Computed values

| compound | space group | functional | result |
|---|---|---|---|
| BaSr2CaAg | P4/mmm | r2SCAN meta-GGA | absorptive part of the interband relative permittivity at 3 eV 3.6; absorptive part of the interband relative permittivity at 5 eV 1.9 |
| Ca5Sb3O | I4/mcm, No. 140 | HSE06 hybrid DFT | calculated energy gap 0.0 eV |
| TiPbOF4 | Pbcm, No. 57 | r²SCAN+rVV10 | principal EFG component V_zz at the Pb site -10.8 ×10²¹ V/m²; Pb-site field-gradient asymmetry parameter 0.07; principal EFG component V_zz at the Ti site 0.75 ×10²¹ V/m²; Ti-site field-gradient asymmetry parameter 0.82; Ti quadrupolar coupling constant C_Q (absolute value) 4.48 MHz; highest Ti NQR frequency 0.892 MHz |
| beta-Mo2HfO8 | C2/c, No. 15 | r2SCAN meta-GGA | calculated V(∂E_g^dir/∂V) -1.26 eV; modulus of hydrostatic compression 98.3 GPa |
| ZrNp2Rb3S6 | C2/m, No. 12 | r²SCAN+rVV10 | per-atom electron population of the occupied S(3p) states 4.8; mean energy of the filled sulfur 3p states measured from the Fermi level -4.03 eV |
| Pd9Ti2Ca | P4/mmm, No. 123 | r2SCAN meta-GGA | average Bader charge of Ca 1.31 e; average Bader charge of Ti 1.59 e; average Bader charge of Pd -0.50 e |
| RhCa2O3 | Immm, No. 71 | r2SCAN meta-GGA | fraction of daylight transmitted by a 10-nm-thick film 86 %; bandwidth of hyperbolic dispersion 1.58 eV; avg. Im ε_inter for λ from 800 to 2500 nm 3.5 |
| La12Co6Zn | Im-3 | r2SCAN meta-GGA | Co quadrupolar coupling constant C_Q (absolute value) 33.4 MHz; highest Co NQR frequency 7.15 MHz; principal EFG component V_zz at the Zn site -0.20 ×10²¹ V/m²; Zn-site field-gradient asymmetry parameter 0.14; Zn quadrupolar coupling constant C_Q (absolute value) 0.599 MHz; highest Zn NQR frequency 0.179 MHz |